First-principles data

* Y5LiIn4 [P4/mmm], at 4 GPa: rMS-RPBEl average DOS within approximately ±0.2 eV of the Fermi level 0.644 states/eV per atom
* PdPtSi [P4/nmm]: PBEsol average DOS within approximately ±0.2 eV of the Fermi level 0.281 states/eV per atom
* Hg7Cu [I4/mmm]: HSE06 average DOS within approximately ±0.2 eV of the Fermi level 0.266 states/eV per atom
* Zr2FeSi2 [C2/m], -1.5% uniaxial strain along [001]: r2SCAN average DOS within approximately ±0.2 eV of the Fermi level 0.463 states/eV per atom, total energy per atom referenced to zero strain 2.803 meV per atom, uniaxial stress (tension positive) -3.878 GPa
* TiWAs2 [Pmc21]: PBEsol average DOS within approximately ±0.2 eV of the Fermi level 0.390 states/eV per atom
* CrFe4Rh [F-43m], +0.75% biaxial strain in the (001) plane: r2SCAN average DOS within approximately ±0.2 eV of the Fermi level 0.941 states/eV per atom, spin polarisation near the Fermi level 70.30 %, maximum spin magnetic moment on a single atom 3.210 μ_B
* CaInF6 [Fm-3m]: r2SCAN (remark: doubtful: the average over energy may be far from the value at the Fermi level itself, and can even change the other way) average DOS within approximately ±0.2 eV of the Fermi level 1.744 states/eV per atom
* AgTeS2 [Pmn21], at 2 GPa: PBEsol average DOS within approximately ±0.2 eV of the Fermi level 0.253 states/eV per atom